DFT results

Formula  Space group  Case  Method  Result
rhombohedral CMgTa2  R-3m  -  DFT (r2SCAN)  resistivity at 300 K 32.6 μΩ cm
ThSi2-type Si2Y  -  +1.5% isotropic strain within the (001) plane  DFT (r2SCAN)  density of states within about 0.2 eV of the Fermi level 0.439 states/eV per atom; energy relative to the unstrained cell 2.022 meV/atom; mean in-plane stress, positive in tension 0.707 GPa